rev-vdW-DF2 run on Sn2SiC (P-6m2) finished: average DOS within approximately ±0.2 eV of the Fermi level = 0.651 states/eV per atom, ⟨vF⟩ = 5.300 10⁵ m/s
DFT-LDA run on TaMnRuAl (F-43m), -1.5% biaxial strain in the (001) plane finished: calculated E_gap = 0.00 eV
DFT (PBE) run on BiNbSe4 (P-4m2) (remark: doubtful: it includes the strain energy of another functional's geometry) finished: ΔEf = -0.33 eV atom⁻¹
DFT (PBE) run on CoAg3Cu2 (P4mm), at 1.5 GPa finished: unit-cell edge length a = 2.795 Å, c-axis lattice parameter = 11.19 Å, theoretical density = 9.686 g/cc, avg. NN distance rNN = 2.622 Å
r2SCAN meta-GGA run on IrMoO5 (Amm2), -2.4% biaxial strain in the (001) plane finished: unit-cell edge length a = 3.672 Å, b-axis lattice constant = 3.828 Å, c-axis lattice parameter = 12.52 Å, theoretical density = 6.948 g/cc, avg. NN distance rNN = 1.856 Å, shortest Ir nearest-neighbour distance = 1.836 Å
HSE06@PBE run on ordered W0.75Mo0.25S1.75Te0.25, isolated sheet, +2.4% biaxial strain in its plane finished: calculated E_gap = 1.60 eV
rev-vdW-DF2 run on ordered SnMoS0.5Se3.5 (P3m1), +0.8% biaxial strain in the (11-20) plane finished: mean atomic volume = 22.9 Å^3/atom
optB86b-vdW run on ordered W0.5Mo0.5Te2, isolated sheet, +0.5% biaxial strain in its plane finished: E_vac − E_CBM = 3.90 eV